Computed values

We ran PBEsol on r2SCAN+rVV10 geometries on an unsupported 6-cation-layer (001) slab cleaved from ferroelectric o-ZrO2 (Pca21) (polar along c, 1×2 in-plane supercell, 2 ion pairs adsorbed (OH⁻ on the positive side, H⁺ on the negative side), 2 substitutional gallium on zirconium sites and 1 oxygen vacancy per 53 Å² supercell, dopants in the cation plane nearest the positive polar surface) (remark: not checked against measurements; includes a lasting rearrangement of the host) and found that its solution energy per Ga from beta-Ga2O3, precipitating monoclinic ZrO2 is 0.141 eV per Ga.